{"compound": "C24H20Si", "space_group": "No. 114", "system": "-0.5% biaxial strain in the (110) plane", "method": "r²SCAN+D3(BJ)-ATM", "harmonic average of the effective mass of holes over crystal directions [m₀]": 2.723}